According to r2SCAN, a Zn atom (bonded to 4 O; to 5 O without the defect; 2.01 Å from the defect) at an O vacancy holding two H (charge +2; as one H on metal and a hydroxyl; the missing O was bonded to 1 In, 1 Ga and 2 Zn; nearest metals In at 1.8 Å, Zn at 2.0 Å, Zn at 2.2 Å, Ga at 2.4 Å and Zn at 3.6 Å) in amorphous In-Ga-Zn oxide (In:Ga:Zn = 2:1:1) (remark: such values missed their lab check; a learned potential made the glass) has an electric quadrupole interaction constant C_Q(⁶⁷Zn) of -16.6 MHz and an asymmetry parameter of the nuclear quadrupole interaction of 0.89.
At the scalar-relativistic ωB97M-V level, a two-atom system of uncharged P and Hg in free space (collision: head-on, energy: CM frame, electronic state: lowest found) (remark: not checked against measurements) shows a distance of closest approach r0 at E = 1 eV of 2.081 Å, a distance of closest approach r0 at E = 3 eV of 1.851 Å, a distance of closest approach r0 at E = 10 eV of 1.599 Å, a distance of closest approach r0 at E = 30 eV of 1.347 Å, a distance of closest approach r0 at E = 100 eV of 1.070 Å and a distance of closest approach r0 at E = 300 eV of 0.836 Å.
At the r²SCAN+rVV10 level, the ligand transfer O* + COCl2 → O-COCl* + Cl*, which hands Cl to a top Ga atom (originally bonded to 3 O) on clean (010)-oriented β-Ga2O3 slab (1.37 nm^2 surface supercell) (remark: the surface is metastable, as it has a lower form) shows a TS Bader partial charge on the reacting Ga atom of 1.86 e, a TS Bader partial charge on the reacting O atom of -1.18 e, a TS Bader partial charge on the reacting C atom of 1.41 e and a TS Bader partial charge on the reacting Cl atom of -0.20 e.
At the ωB97M-V//ωB97X-D3(BJ) level, the gas-phase dissociation SnMeCl⁻ → SnMe + Cl⁻ (remark: not checked against measurements) shows a 0 K dissociation energy of 1.58 eV.
According to r2SCAN, C on Si's site next to C on Si's site in beta-Si3N4 in P63/m (charge -2, atom: N with 2 Si at 1.62 Å, 2.7 Å from the defect) has a N Bader charge q (ground state) of -2.22 e and a defect-induced change in the Bader charge on nitrogen of 0.09 e.
At the r²SCAN+rVV10 level, the reaction O-H* + TiCl4 → O-TiCl3* + HCl at a full inhibitor layer of butanethiol (bound by BuSH + OH* → C4H9S* + H2O; 2.7 per nm²) on amorphous TiO2 film surface with an areal OH density of 4.1/nm² (simulation cell cross-section 1.46 nm²) (remark: not checked against measurements; one patch of a glass that a learned potential made) shows a reaction energy to the adsorbed products, relative to the separated reactants of -0.68 eV.
At the HSE06 on r²SCAN geometries level, an In atom (bonded to 5 O; 3.84 Å from the defect) at interstitial H (charge -1; as H on metal; nearest metals Zn at 1.7 Å, In at 1.8 Å, In at 2.8 Å, Ga at 3.3 Å and Zn at 3.5 Å) in InGaZnO4 quenched into the amorphous state at 3 K ps⁻¹ (remark: such values missed their lab check, which had only other elements; a learned potential made the glass; usually not the lowest form at this charge) shows a C_Q(¹¹⁵In) of -291 MHz.
At the ωB97M-V//r²SCAN+rVV10 level, the ligand transfer F* + AlH(CH3)2 → H* + AlF(CH3)2, which hands H to a top Hf atom (originally bonded to 5 F and 1 O) on amorphous HfO2 surface with an F coverage of 6.7 nm⁻² (1.19 nm^2 surface supercell) (remark: r2SCAN+rVV10 missed its lab check on barriers; a higher saddle may lie on the way; a lower path may exist; one patch of a glass that a learned potential made; the barrier may be largely the molecule's release from another site; the surface is metastable, as it has a lower form) shows an activation barrier relative to the adsorbed state of 1.13 eV, an ETS − E_separated reactants of -0.79 eV, a reverse barrier from the adsorbed products of 0.72 eV and an overall barrier height with desorption, max(Ej − Ei) for state j after state i of 2.11 eV.
According to harmonic transition-state theory on optB88-vdW//rev-vdW-DF2, dissociation of cyclic CH(SiI2)CHCHCHCH* into (Cp)* + SiI2* on Co/Si-terminated CoSi(100) (remark: the same calculation in rev-vdW-DF2 missed its lab check on barriers; the barrier may be far too high, as the path may not begin at the reactant's lowest pose) has a log10 kb (s⁻¹ per site, unit coverages) at 300 °C of 5.4.
According to PBEsol, Hf_i in hexagonal La2O3 (most stable configuration on the diffusion path) (remark: not checked against measurements) has a relaxation volume in charge state +4 with the Fermi level at the valence band maximum of 38.7 Å^3 and a relaxation volume of the defect with charge +4, electron chemical potential at the CBM of 40.0 Å^3.
At the PBEsol ΔSCF on HSE06 geometries level, a Si atom (bonded to 4 Si at 2.32 to 2.39 Å; 2.5 Å from the defect's centre; 1.4 Å into the Si from the interface) at an O vacancy with added H (charge 0; spin moment 1 μB; 1.1 Å into the Si from the interface) in a stack of SiO2 on Si(001) (model 2) (remark: atoms' shifts narrowly missed their lab check; one small model of the interface; the passivant doesn't stay bonded at the defect; the frozen core made Si's shifts 12% too large in test molecules) shows an initial-state Si 2p binding energy shift relative to the same atom in the defect-free structure of -0.48 eV and a screening part of the defect-induced Si 2p core-level shift (same atom, with vs. without the defect) of -0.28 eV.
According to scalar-relativistic LDA, a two-atom system of uncharged Mo and Lu in free space (pair energy minus the sum of the isolated-atom energies, lowest state found) (remark: not checked against measurements) has an interatomic potential at 0.8 Å of 579.2 eV, an interatomic potential at 0.9 Å of 342.5 eV, an interatomic potential at 1 Å of 204.1 eV, an interatomic potential at 1.1 Å of 122.9 eV, an interatomic potential at 1.2 Å of 74.38 eV and an interatomic potential at 1.3 Å of 44.76 eV.
At the r²SCAN+rVV10 level, an unsupported 6-cation-layer Hf0.5Zr0.5O2 (010) slab cleaved from the monoclinic P21/c phase (alternate-plane Hf/Zr ordering, ε_biaxial = +3%, bare surfaces) (remark: this method missed its lab check) shows an interlayer relaxation between cation layers 1 and 2 relative to the bulk (numbered from the surface with the higher vacuum level) of -6.1 %, an interlayer relaxation between cation layers 2 and 3 relative to the bulk (numbered from the surface with the higher vacuum level) of 5.2 %, an interlayer relaxation between cation layers 3 and 4 relative to the bulk (numbered from the surface with the higher vacuum level) of 0.7 %, an interlayer relaxation between cation layers 4 and 5 relative to the bulk (numbered from the surface with the higher vacuum level) of 5.2 % and an interlayer relaxation between cation layers 5 and 6 relative to the bulk (numbered from the surface with the higher vacuum level) of -6.5 %.
At the HSE06 level, a threefold-coordinated Si atom with one dangling bond and three Si neighbours, near the interface between HfO2 and Si(001) (at a depth of 0.6 Å in Si, measured from interface 1 between its upper (001) face and HfO2) (remark: one site in one model) shows a total spin magnetic moment (q = +1) of 0.00 μ_B, a shortest interatomic distance from the Si atom to a bonded neighbor, Si, charge state +1 of 2.3 Å and an intrinsic atomic orbital charge, Si atom, q = +1 of 0.21 e.
At the r²SCAN+rVV10//rev-vdW-DF2 level, the reaction CH3CHCH2* → CH2CHCH2* + H* on Mo(321) (remark: not checked against measurements) shows an energy change of the surface reaction, each species adsorbed on its own of -0.90 eV.
At the ωB97M-V//ωB97X-D3(BJ) level, the gas-phase dissociative electron attachment e⁻ + HfPh(OMe)3 → Hf(OMe)3 + Ph⁻ (remark: not checked against measurements) shows a thermodynamic threshold (T = 0 K) of 2.78 eV.
According to optB88-vdW//rev-vdW-DF2, the SiOCH(CH2N(CH3)2)(CH3) adsorbate on Ni–Si-terminated NiSi(111) (remark: the same calculation in rev-vdW-DF2 missed its lab check) has a formation energy relative to CH4(g), NH3(g), H2O(g), SiH4(g) and H2(g) of 1.92 eV.
At the r2SCAN level, P on an Al site at the Σ3 (112)[1-10] symmetric tilt grain boundary of L1_2-ordered Al3Sc (on the most open Al site of the GB, 1 solute/1.64 nm²) (remark: not checked against measurements) shows a ΔE_seg from a substitutional site in bulk Al3Sc (negative = attractive) of -0.46 eV.
According to PBEsol, Ta in Im-3m (stretched along [111] with all other stress components relaxed to a constant 8 GPa hydrostatic pressure, stress and strain in excess of their hydrostatic values) has a tensile stress (true) at 15% extension of 20.0 GPa, a tensile stress (true) at 17.5% extension of 23.0 GPa and a tensile stress (true) at 20% extension of 25.9 GPa.
According to r2SCAN, cleavage on the (211) plane of zirconium carbide ZrC in Fm-3m (a cut that shares one atomic plane's atoms between the two sides, with C outermost on one side and Zr on the other) (remark: r2SCAN probably overstates the clean faces' magnetism; this cut was chosen for its relaxed work, and a flat one may break fewer bonds) has a decohesion stress at 0.15 Å opening without atomic relaxation of 24.0 GPa, a decohesion stress at 0.3 Å opening without atomic relaxation of 39.4 GPa, a decohesion stress at 0.45 Å opening without atomic relaxation of 48.3 GPa, a decohesion stress at 0.6 Å opening without atomic relaxation of 52.4 GPa, a decohesion stress at 0.71 Å opening without atomic relaxation of 53.2 GPa and a decohesion stress at 0.8 Å opening without atomic relaxation of 52.8 GPa.
At the rev-vdW-DF2 level, the reaction of adsorbed cyclo[C(C(CH2)2)CH(O)CHC(CH2)CHCH] with adsorbed O to adsorbed cyclo[C(C(CH2)2)CH(O)CHC(CH)CHCH] and OH on Ru(0001) shows a C-H bond length in the transition state (breaking bond) of 1.54 Å, a H–O distance in the transition state, forming bond of 1.16 Å, a magnitude of the TS imaginary frequency with the slab atoms held fixed of 1236 1/cm, a net adsorbate charge at the transition state from Bader analysis of -1.87 e and a change in forward activation energy on including zero-point energy of -0.19 eV.
At the r²SCAN on r²SCAN+rVV10 geometries level, a surface Ir atom (bonded to 9 Ir, and to N and Zr of the adsorbate; 0.2 Å above the adsorbate-free surface's top heavy atom; one of 2 alike) beside reacted ZrCp(NMe2)3 (split into C9H17N2Zr (on Ir) and C2H6N (on Ir)) on bare Ir(111) (coverage 0.98 per nm²) (remark: other products may be lower) shows a ground-state q_Bader(Ir) of -0.01 e and a final-state Bader charge of Ir, including the core-hole charge of -0.15 e.
According to RPBE-D3//r²SCAN+rVV10, hydroxylated monoclinic ZrO2(-111) (4.5 bridging OH per nm²) with adsorbed XeF2 (not dissociated, surface concentration 0.75E14 cm-2) (remark: not checked against measurements; at best metastable, as a reacted form is lower in r2SCAN+rVV10) has a binding energy to the surface (negative if bound) of -0.51 eV.
According to scalar-relativistic ωB97M-V, a two-atom system of uncharged O and Lu in free space (pair energy minus the sum of the isolated-atom energies, lowest state found) (remark: not checked against measurements) has an interatomic potential at 0.5 Å of 833.2 eV, an interatomic potential at 0.6 Å of 454.8 eV, an interatomic potential at 0.7 Å of 251.4 eV, an interatomic potential at 0.8 Å of 140.0 eV, an interatomic potential at 0.9 Å of 78.06 eV and an interatomic potential at 1 Å of 43.40 eV.